First-principles data

Calculations on a (121)-oriented NbRh₄ surface in I4/m with PBE yield an E_surf of 2.00 J/m².

Calculations on the (011) surface of BaPbSi2O6 in P21 with r2SCAN+rVV10 yield an E_surf of 0.78 J/m².

With r2SCAN, we obtain for a (111)-oriented ThAuPb surface in F4̄3m an E_surf of 0.91 J/m².

With PBE, we obtain for a (111)-oriented RhHg₂ surface in P4/mmm an E_surf of 0.76 J/m².

With r2SCAN+D4, we obtain for the (001) surface of Li7O2I3 in I4/mmm an E_surf of 0.10 J/m².

Calculations on a (101̄1)-oriented La₂ON surface in R3̄m with r2SCAN yield an E_surf of 1.11 J/m².

With r2SCAN+rVV10, we obtain for the (150) surface of Ba2InN in Cmcm an E_surf of 0.45 J/m².

With r2SCAN, we obtain for a (112)-oriented NdAg₂Si₂ surface in I4/mmm an E_surf of 1.18 J/m².

With PBE, we obtain for a (101̄0)-oriented PdCu₅ surface in P6̄m2 an E_surf of 1.30 J/m².

With PBE, we obtain for a (001)-oriented BaCaSn₂ surface in Pmmn an E_surf of 0.24 J/m².

With r2SCAN, we obtain for a (101)-oriented Li₂Sr₂Ta₃O₁₀ surface in I4/mmm an E_surf of 1.16 J/m².

With r2SCAN+rVV10, we obtain for the (100) surface of Zn2SnS4 in I-42m an E_surf of 0.58 J/m².

With PBE, we obtain for a (0001)-oriented CsPt₂Si surface in R3̄m an E_surf of 0.29 J/m².

With r2SCAN+rVV10, we obtain for the (001) surface of YCo2B2 in I4/mmm (another cut, no spin) an E_surf of 2.36 J/m².

Calculations on a (111̄)-oriented lanthanum sulfide bromide surface in P2₁/c with r2SCAN+D4 yield an E_surf of 0.46 J/m².

Calculations on a (0001)-oriented Hf₂PdPt₅ surface in P6̄2m with r2SCAN yield an E_surf of 1.78 J/m².

Calculations on a (101̄1)-oriented BaSr₂Pt₃ surface in P6̄2m with r2SCAN+rVV10 yield an E_surf of 1.00 J/m².

Calculations on a (112)-oriented Pd₄PbGeAs₂ surface in Imm2 with r2SCAN+rVV10 yield an E_surf of 1.05 J/m².

With r2SCAN+rVV10, we obtain for the (100) surface of BiSCl in Pnma an E_surf of 0.22 J/m².

Calculations on a (001)-oriented NaNi₂Si₂ surface in I4/mmm (alternative termination, non-spin-polarized) with r2SCAN yield an E_surf of 0.97 J/m².

With r2SCAN+rVV10, we obtain for a (111)-oriented LaSnTe₃ surface in P4/nmm an E_surf of 0.43 J/m².

Calculations on a (221̄)-oriented BaBeSe₂ surface in C2/c with r2SCAN+rVV10 yield an E_surf of 0.45 J/m².

Calculations on a (001)-oriented KNi₂As₂ surface in I4/mmm (non-spin-polarized) with PBE yield an E_surf of 0.32 J/m².

Calculations on a (001)-oriented Pb₄CdO₄I₂ surface in C2/m with r2SCAN+rVV10 yield an E_surf of 0.25 J/m².

With r2SCAN+rVV10, we obtain for a (112̄6)-oriented thallium(III) chloride surface in R3̄c an E_surf of 0.25 J/m².

With r2SCAN, we obtain for the (001) surface of LaMgSi in I4/mmm an E_surf of 0.60 J/m².

Calculations on a (331)-oriented LuMoRu₂ surface in Fm3̄m with r2SCAN+rVV10 yield an E_surf of 2.14 J/m².

Calculations on a (100)-oriented lithium cyanamide surface in I4/mmm with r2SCAN+rVV10 yield an E_surf of 0.50 J/m².

Calculations on a (100)-oriented ZrHg surface in P4/mmm with r2SCAN+rVV10 yield an E_surf of 1.83 J/m².

Calculations on a (011̄5)-oriented Ba₂CdB₆O₁₂ surface in R3̄ with r2SCAN+rVV10 yield an E_surf of 0.57 J/m².

With r2SCAN+rVV10, we obtain for a (331)-oriented Li₂PtSb surface in F4̄3m an E_surf of 0.91 J/m².

Calculations on a (114)-oriented TlCl₂ surface in I4₁/a with r2SCAN+rVV10 yield an E_surf of 0.21 J/m².